At the HSE06 level, a Co dopant on a Ti site (Co_Ti) in VTiO₃ (R3̄) (1/8 substitution) shows a net spin magnetic moment per cell of 3 Bohr magnetons and a maximum site-projected spin moment of 2.571 Bohr magnetons. According to r2SCAN+D4, a neutral Mg vacancy (VMg) (site 2 of 2) in BeMgSe₂ (Cm) (48-atom supercell) has a net spin magnetic moment per cell of 2 Bohr magnetons and a maximum site-projected spin moment of 0.386 Bohr magnetons. According to r2SCAN, a Se dopant on an O site (SeO) (site 1 of 2) in Mn₃B₂O₆ (Pnnm) (1/24 substitution) (remark: not the ground state) has a net spin magnetic moment per cell of 60 Bohr magnetons and a maximum site-projected spin moment of 4.430 Bohr magnetons. At the r2SCAN level, a neutral F vacancy (VF) in CdMgRb₂F₆ (Fm3̄m) (30-atom supercell) shows a net spin magnetic moment per cell of 1 Bohr magnetons and a maximum site-projected spin moment of 0.174 Bohr magnetons. At the LDA level, Bi substituting for Se (site 7 of 7) in Mg3Zn4Se7 (R3m) (1 in 21) (remark: doubtful: the moment doesn't fit the electron count, so bands are partly filled on this k-mesh) shows a net spin magnetic moment per cell of 0.779 Bohr magnetons and a maximum site-projected spin moment of 0.245 Bohr magnetons. According to vdW-DF2, a Pb dopant on a Na site (PbNa) in RhNaFr₂F₆ (Fm3̄m) (1/4 substitution) has a net spin magnetic moment per cell of 0.999 Bohr magnetons and a maximum site-projected spin moment of 0.270 Bohr magnetons. At the r2SCAN+rVV10 level, a vanadium dopant on a Cd site in cadmium indium oxide (CdIn₂O₄) (I4₁/amd) (1/4 substitution) (remark: doubtful: the moment doesn't fit the electron count, so bands are partly filled on this k-mesh) shows a net spin magnetic moment per cell of 2.111 Bohr magnetons and a maximum site-projected spin moment of 1.652 Bohr magnetons. At the PBEsol level, a Fe dopant on an In site (FeIn) in thortveitite-type indium digermanate (1/8 substitution) shows a net spin magnetic moment per cell of 5 Bohr magnetons and a maximum site-projected spin moment of 3.910 Bohr magnetons. According to r2SCAN, O substituting for F (3-fold site) in KMnF3 (Pnma) (4.17% O) (remark: not the ground state) has a net spin magnetic moment per cell of 39 Bohr magnetons and a maximum site-projected spin moment of 4.393 Bohr magnetons. At the PBEsol+SOC level, Ba substituting for Cs (site 1 of 2) in Cs3ReO4 (I-42m) (1 in 12) shows a net spin magnetic moment per cell of 0.945 Bohr magnetons, a maximum site-projected spin moment of 0.306 Bohr magnetons and a maximum magnitude of the site-projected orbital moment of 0.062 Bohr magnetons. At the vdW-DF2 level, a neutral O interstitial in BaRhBiO6 (P312) (27-atom cell) shows a net spin magnetic moment per cell of 6 Bohr magnetons and a maximum site-projected spin moment of 0.941 Bohr magnetons. At the r2SCAN+rVV10 level, a Mn dopant on a Pb site (MnPb) in α-plumbous oxide (1/16 substitution) (remark: doubtful: the run may have ended in a false, metastable or unconverged electronic or spin state) shows a net spin magnetic moment per cell of 3 Bohr magnetons and a maximum site-projected spin moment of 2.868 Bohr magnetons. According to PBEsol, a neutral Zn vacancy (VZn) (site 5 of 5) in Zn₅Cd₃Se₈ (Pmm2) (32-atom supercell) (remark: doubtful: the moment doesn't fit the electron count, so bands are partly filled on this k-mesh) has a net spin magnetic moment per cell of 0.731 Bohr magnetons and a maximum site-projected spin moment of 0.140 Bohr magnetons. According to r2SCAN+D4, a neutral In vacancy (site 1 of 3) in In3AlAs2Sb2 (P1) (32-atom cell) (remark: doubtful) has a net spin magnetic moment per cell of 0.485 Bohr magnetons and a maximum site-projected spin moment of 0.099 Bohr magnetons. According to LAK, Ge substituting for Al in SrBi2Al2O7 (R32) (1 in 8) (remark: doubtful: the moment doesn't fit the electron count, so bands are partly filled on this k-mesh) has a net spin magnetic moment per cell of 0.501 Bohr magnetons and a maximum site-projected spin moment of 0.045 Bohr magnetons. At the PBEsol level, a K dopant on a Ca site (KCa) in Bi₆Ca₄O₁₃ (Pm) (1/8 substitution) shows a net spin magnetic moment per cell of 1 Bohr magnetons and a maximum site-projected spin moment of 0.191 Bohr magnetons.